Simulation summary

- bare TiN(100) surface, Mo(CO)6 adsorbed on a full inhibitor layer of acetylacetone (enol) (bound by Hacac → C5H7O2* + ½ H2; 3.4 per nm²), less one molecule per cell,, 1.78 nm² supercell: transition-state theory on r2SCAN+rVV10 (remark: not checked against measurements; with estimated vibrations) log10 k_des (k_des in s⁻¹) for desorption of the intact molecule at 150 °C 12.7
- a-HfO2 slab with 6.7 surface OH per nm², reaction O-[C6H12BO2]* + HfCl4 → O-HfCl3* + [C6H12BO2]Cl at a full inhibitor layer of pinacolborane (bound by HBpin + H* → BC6H12O2* + H2; 3.3 per nm²), at a gas pressure of 10 Pa, in a 1.19 nm² simulation cell: transition-state theory on optB88-vdW//r2SCAN+rVV10 (remark: not checked against measurements; a surface atom is drawn up, over an unknown barrier; an unconfirmed saddle; includes a rearrangement of the surface; one patch of a glass that a learned potential made; other bonds change too; the top may be a constrained point on the way into the layer; with estimated vibrations) log10 of the net turnover frequency in s⁻¹ at 150 °C, neglecting competing reactions -13.2, log10 of the net turnover frequency in s⁻¹ at 250 °C, neglecting competing reactions -10.9, log10 of the net turnover frequency in s⁻¹ at 350 °C, neglecting competing reactions -9.3
- bare W(110) slab, reaction Mo(cht)(CO)3 → Mo(cht)(CO)3* (between the inhibitors; Mo(cht)(CO)3 = tricarbonyl(cycloheptatriene)molybdenum) at a full inhibitor layer of 3-hexyne (bound by hexyne → C6H9* + ½ H2; 3.4 per nm²), less one molecule per cell,, at a gas pressure of 10 Pa, in a 1.48 nm² simulation cell: transition-state theory on r2SCAN+rVV10 (remark: not checked against measurements; from a constrained structure, not a true saddle; the top may be a constrained point on the way into the layer; with estimated vibrations) log10 of the net turnover frequency in s⁻¹ at 150 °C, neglecting competing reactions 2.7, log10 of the net turnover frequency in s⁻¹ at 250 °C, neglecting competing reactions 1.4, log10 of the net turnover frequency in s⁻¹ at 350 °C, neglecting competing reactions 0.5
- α-cristobalite SiO2(101) slab terminated with chlorine at 4.9 atoms/nm², bis(ethylbenzene)molybdenum adsorbed, 1.63 nm² supercell: HSE06-D3(BJ)//r2SCAN+rVV10 (remark: not checked against measurements) adsorption energy for molecular (undissociated) adsorption, negative if favorable -0.74 eV